DFT (PBEsol) gives a 3-atom Ti cluster on α-cristobalite SiO2(101) with 4.9 single silanols per nm² (lowest form found, unreacted with the surface) (remark: the same calculation in r2SCAN+rVV10 missed its lab check; may include a change of the surface itself; an atom lies within the surface; rests on an intact structure that is metastable against reacting with the surface; the flat form isn't level) an E_(N−1) + E_1 − E_N (adsorbed clusters and isolated adatom) of 1.67 eV.